Simulation summary

## SiH3CH3* dissociation to CH3* and SiH3* on the Si-terminated TaSi2(10-12) surface at a precoverage of 15.7 F nm⁻², periodic surface cell of 1.53 square nanometres
r2SCAN+rVV10//rev-vdW-DF2 results
remark: the same calculation in rev-vdW-DF2 missed its lab check on clean surfaces' barriers; the surface itself rearranges; the layer rearranges into a lower form than its reference; the layer has a lower arrangement that the search missed; the barrier may be too high, as the path starts above the reactants' lowest state; counts from the reactant's rearranged layer; the top may be too high, as its layer is in a higher form than the reactant's; the search may have missed a lower arrangement of the layer; may include a further rebuilding of the surface
reaction barrier measured from the adsorbed reactant: 1.64 eV

## surface reaction PH2_ads → PH_ads + H_ads on single-crystal Rh(100)
rev-vdW-DF2 results
remark: this method missed its lab check; the saddle is mainly another motion than the bond's breaking
reaction barrier measured from the adsorbed reactant: 0.03 eV

## reaction Al(CH3)2Cl* → Al(CH3)Cl* + CH3* on Al-terminated RuAl(100) precovered with 3.1 (Cp) per nm², periodic surface cell of 1.61 square nanometres
optB88-vdW//rev-vdW-DF2 results
remark: the same calculation in rev-vdW-DF2 missed its lab check on clean surfaces' barriers; the saddle has no imaginary mode on a rigid slab
reaction barrier measured from the adsorbed reactant: 1.14 eV

## splitting of surface-bound (CH3)3CNH2 into surface-bound CH3C(CH2)(CH3)NH2 and H on the iridium (111) surface already carrying 1.9 cyclopentadienyl ligands per square nanometer, periodic surface cell of 1.61 square nanometres
optB88-vdW//rev-vdW-DF2 results
remark: the same calculation in rev-vdW-DF2 missed its lab check on clean surfaces' barriers; the layer has a lower arrangement that the search missed
reaction barrier measured from the adsorbed reactant: 0.99 eV

## MoO2I2(a) → MoO2I(a) + I(a) on the Mo(110) surface with a preadsorbed zinc density of 14.3 atoms/nm², periodic surface cell of 1.12 square nanometres
r2SCAN+rVV10//rev-vdW-DF2 results
remark: the same calculation in rev-vdW-DF2 missed its lab check on clean surfaces' barriers; an adsorbed state may be short-lived; it may split as it lands
reaction barrier measured from the adsorbed reactant: 0.03 eV

## Hf(HCl)NCl(a) → HfNCl(a) + HCl(a), HfN(100), Hf/N termination
rev-vdW-DF2 results
remark: this method missed its lab check; freeing the products takes more than this barrier; a reactant or product has no intact minimum
reaction barrier measured from the adsorbed reactant: 0.25 eV

## Si3H8* splitting into SiH3SiH2* and SiH3* on the (111) facet of C54-TiSi2, Si-terminated, with 1.7 C6H6 per nm² preadsorbed, periodic surface cell of 1.82 square nanometres
RPBE//rev-vdW-DF2 results
remark: a pose with a barely broken bond is lower; an adsorbed state may be short-lived; it may split as it lands; the reactant is unbound in this method, so this means little
reaction barrier measured from the adsorbed reactant: 0.85 eV

## the reaction CCHCHCO* → CHCHC* + CO* on Pt(111)
r2SCAN+rVV10//rev-vdW-DF2 results
remark: the same calculation in rev-vdW-DF2 missed its lab check
reaction barrier measured from the adsorbed reactant: 0.72 eV